Interstitial Si in zinc-blende SiGe in F-43m (an ordered alloy, charge 0, C1 symmetry) was studied in RPBE at r2SCAN's lattice, where its interatomic distance d_Si–Si from the defect Si, averaged over 3 adjacent Si atoms (single-k-point calculation, 64-site supercell) equals 2.361 Å.
The Sc-Si pair (Sc_Si–Si_C) in 4H-SiC (4H structure, net charge 0, C3v-symmetric geometry) was studied in r2SCAN, where its mean separation of the defect's silicon atom from 3 neighbouring silicon atoms equals 2.168 Å and its net spin magnetic moment equals 1 Bohr magnetons.